Calculations on the aqueous-phase reaction in which peroxyacetic acid oxidizes the Ge-Ge bond of the germanium model cluster Ge(OH)2F-GeH3 (stepwise oxidation mechanism, 3 additional explicit waters, etchant concentration 1 mol/L) with ωB97M-V/C-PCM//B3LYP-D4 (remark: this method missed its lab check) yield a Gibbs energy of the reactant complex relative to the separated reactants (25 °C) of 24.8 kJ/mol, a Gibbs energy of the first transition state relative to the separated reactants (Ge-O forms and 2 H transfers, 25 °C) of 63.3 kJ/mol, a Gibbs energy of the first intermediate relative to the separated reactants (adduct, 25 °C) of 27.5 kJ/mol, a Gibbs energy of the second transition state relative to the separated reactants (Ge-O forms, 25 °C) of 51.6 kJ/mol, a Gibbs energy of the second intermediate relative to the separated reactants (adduct, 25 °C) of 40.4 kJ/mol and a Gibbs energy of the product complex relative to the separated reactants (25 °C) of -346.2 kJ/mol.
Calculations on the aqueous scission of the silicon–oxygen bond in SiF3-OSi(OH)3 (a molecular model for SiO2) by H3PO4 in the presence of H3O⁺ (associative reaction path, 1 M etchant as a preformed complex, 3 added explicit waters) with PBE0-D3(BJ)/SMD//B3LYP-D4 (remark: this method missed its lab check) yield a Gibbs energy of the reactant complex relative to the separated reactants (25 °C) of 25.9 kJ/mol, a Gibbs energy of the first intermediate relative to the separated reactants (adduct, 25 °C) of 24.0 kJ/mol, a Gibbs energy of the second transition state relative to the separated reactants (Si-O forms, 25 °C) of 47.8 kJ/mol, a Gibbs energy of the third intermediate relative to the separated reactants (adduct, 25 °C) of 56.5 kJ/mol and a Gibbs energy of the fourth transition state relative to the separated reactants (Si-O breaks, 25 °C) of 61.5 kJ/mol.
With LC-ωPBE-D3(BJ)/SMD//B3LYP-D4, we obtain for the aqueous cleavage of the Si-Cl bond of Si(SiH3)3-Cl (a cluster model of silicon after a halogen's etch) by water (2 further explicit waters, in pure water, associative path) (remark: this method missed its lab check) a Gibbs energy of the reactant complex relative to the separated reactants (25 °C) of 25.2 kJ/mol, a Gibbs energy of the intermediate relative to the separated reactants (adduct, 25 °C) of 21.2 kJ/mol, a Gibbs energy of the second transition state relative to the separated reactants (Si-Cl breaks and H transfer, 25 °C) of 33.1 kJ/mol and a Gibbs energy of the product complex relative to the separated reactants (25 °C) of 26.8 kJ/mol.